Simulation summary

ordered WS1.5Se0.5 in Cm, No. 8, two-dimensional (2D) nanosheet, thickness of 2 layers by hybrid DFT (HSE06) (remark: doubtful) -> electron affinity χ 3.32 eV